Computed values

* non-crystalline SiO$_{2}$ with 4.1 surface OH groups per square nanometer, reaction O-H* + Ru(EtCp)2 → O-Ru(EtCp)* + EtCpH (Ru(EtCp)2 = bis(ethylcyclopentadienyl)ruthenium) at a full inhibitor layer of tris(dimethylamino)(methyl)silane (bound by SiMe(NMe2)3 + H* → SiC5H15N2* + C2H7N; 1.4 per nm²), 1.45 nm² cell: r²SCAN+rVV10 (remark: one patch of a glass that a learned potential made; the slab has a lower form) Bader partial charge on the reacting O atom in the transition-state structure -1.45 e, Bader partial charge on the reacting H atom in the transition-state structure 0.44 e, Bader partial charge on the reacting Ru atom in the transition-state structure 0.78 e, Bader partial charge on the reacting C atom in the transition-state structure -0.19 e